DFT results

Q: What does PBEsol ΔSCF on r2SCAN+rVV10 geometries give for a surface Ti atom (bonded to 5 N, and to N of the adsorbate; 0.1 Å below the adsorbate-free surface's top heavy atom) beside intact adsorbed HNEtMe on clean (100) surface of TiN (surface concentration Γ = 0.86 nm⁻²) (remark: its lab check passed, but had no case like this; its calibration, in a metal, may not carry over)?
A: The Ti 2p3/2 BE (vs. E$_{F}$, one-point calibration to experiment) is 454.88 eV.

Task: estimate the HSE06 ΔSCF on r2SCAN+rVV10 geometries result for a surface Ti atom (bonded to 5 O, and to Si of the adsorbate; 1.2 Å below the adsorbate-free surface's top heavy atom) beside the adsorbed product of the step Si2Cl6 → SiCl3* + SiCl3* (SiCl3 = trichlorosilyl) on clean rutile TiO$_{2}$(110) (surface concentration Γ = 0.87 nm⁻²) (remark: its lab check passed, but had no case like this; its calibration, in a metal, may not carry over; the product may have lower forms; less sure for a transition metal in a compound).
Answer: Ti 2p3/2 core ionization energy (relative to the vacuum level of the surface with no adsorbate, calibrated using one experimental peak) 463.34 eV

Task: estimate the r2SCAN ΔSCF on r2SCAN+rVV10 geometries result for a Ti atom (in Cl3Ti; bonded to 3 Cl, and to 2 Co of the surface) of the adsorbed product of the step TiCl4 → TiCl3* + Cl* on bare Co(0001) surface (surface concentration Γ = 1.19 nm⁻²) (remark: its lab check passed, but had no case like this; its calibration, in a metal, may not carry over; the product may have lower forms; about the mean of a spin-split line; less sure for a transition metal in a compound).
Answer: Ti 2p3/2 BE (vs. E$_{F}$, one-point calibration to experiment) 454.44 eV

Q: What does RPBE ΔSCF on r2SCAN+rVV10 geometries give for a surface Ti atom (bonded to 7 Si, and to O and C of the adsorbate; level with the adsorbate-free surface's top heavy atom) beside reacted Mo(CO)6 (split into C6MoO5 (on Si and Ti) and O (on Si and Ti)) on pristine (001) facet of C54-type TiSi$_{2}$ (surface concentration Γ = 0.64 nm⁻²) (remark: its lab check passed, but had no case like this; the thin slab distorts; the surface is metastable, as it has a lower form; its calibration, in a metal, may not carry over; other products may be lower)?
A: The Ti 2p3/2 BE (vs. E$_{F}$, one-point calibration to experiment) is 454.02 eV.